Computed values

Within r2SCAN+rVV10, a rearranged form of hydroxylated hexagonal La2O3(0001), with OH, after adsorbing 0.8 HF per nm² (1.20 nm² cell) (remark: a rebuilt layer, which a real surface needn't reach; from a provisional projection) is found to have a ⟨ICOHP⟩ of intact O–La back bonds, before modification, surface O sites taking up 1 added H of -4.83 eV and an average O-La back-bond ICOHP after surface modification (unbroken bonds, surface O with 1 added H) of -2.73 eV.